Task: estimate the r2SCAN result for cadmium incorporated on the magnesium sublattice in Ga3 Mg3 Pd2 Rh1 in P-62m (1 in 9).
Answer: cell length a 7.294 Å, lattice parameter c 3.140 Å, mean dopant–neighbour distance over the 13 closest atoms 2.930 Å and per-atom volume change ΔV/V_0 0.578 %